Calculated properties

| Crystal | Symmetry | System | Functional | Vacuum work function [eV] |
|---|---|---|---|---|
| Ta2NbAsP2 | Amm2 | (010) surface, 19.9 Å film | vdW-DF3-opt1 | 4.50 |